Calculated properties

Compound	Case	Functional	Remark	ZPE correction to the sublimation energy [kJ/mol]
solid phase of Ru(GeCl3)2(CO)4	2 formula units per primitive cell of the P21/c molecular crystal	rev-vdW-DF2	this method missed its lab check on differences between like compounds	-3.3